Calculated properties

dielectric-dependent range-separated hybrid r²SCAN predicts that Se-site Zn in free-standing 2H-WSe2 single layer has a favoured charge state q for E_F in the middle of the gap of 0.00 e, a maximum stable charge state of 1 e and a lowest stable charge state of -1 e.